First-principles data

HSE06 hybrid DFT run on hexagonal TaSn2 (P6422) finished: average DOS within approximately ±0.2 eV of the Fermi level = 0.408 states/eV per atom, E − E(Fddd) = 120.1 meV atom⁻¹
optB86b-vdW run on hexagonal Sc3Co2Al4 (P-6), ferromagnetic finished: average DOS within approximately ±0.2 eV of the Fermi level = 0.675 states/eV per atom, electron spin polarization in an energy window around EF = -7.35 %, maximum local spin moment = 0.494 μB
DFT (PBEsol) run on tetragonal zirconium monosulfide (P4/nmm), biaxially strained by +3% in the (110) plane, cell otherwise fixed finished: average DOS within approximately ±0.2 eV of the Fermi level = 0.706 states/eV per atom, average Fermi velocity = 4.724 10⁵ m/s, elastic strain energy = 29.97 meV atom⁻¹, avg. in-plane stress (+ = tension) = 8.313 GPa
r2SCAN meta-GGA run on rhombohedral La4CuAg2Ga (R-3m) finished: average DOS within approximately ±0.2 eV of the Fermi level = 0.876 states/eV per atom
AM05 run on tetragonal PdIn2F5 (P4/mmm), biaxial ε∥ = +1%, (001) plane finished: average DOS within approximately ±0.2 eV of the Fermi level = 0.066 states/eV per atom
HSEsol+SOC run on tetragonal Ti4TaC5 (I4/m) finished: average DOS within approximately ±0.2 eV of the Fermi level = 0.153 states/eV per atom
AM05 run on orthorhombic CdZnTe2 (Amm2) finished: average DOS within approximately ±0.2 eV of the Fermi level = 0.261 states/eV per atom, average Fermi velocity = 5.540 10⁵ m/s
OFR2 run on orthorhombic Al5N3PAs (Imm2) finished: average DOS within approximately ±0.2 eV of the Fermi level = 0.036 states/eV per atom
PBEsol+SOC run on cubic TiCo4Pt (F-43m) finished: average DOS within approximately ±0.2 eV of the Fermi level = 1.532 states/eV per atom, maximum local spin moment = 1.464 μB, largest orbital moment magnitude on any atom = 0.113 μB
r2SCAN meta-GGA run on U2Zr (P6/mmm) finished: average DOS within approximately ±0.2 eV of the Fermi level = 1.845 states/eV per atom, average Fermi velocity = 2.095 10⁵ m/s
v2-sregTM run on tetragonal ScPd6Sb (P4/mmm), biaxial ε∥ = -1.2%, (100) plane finished: average DOS within approximately ±0.2 eV of the Fermi level = 0.339 states/eV per atom
rMS-RPBEl run on BaAu4Bi4 (I4/m), on the lattice of CaAu4Bi4 finished: average DOS within approximately ±0.2 eV of the Fermi level = 0.343 states/eV per atom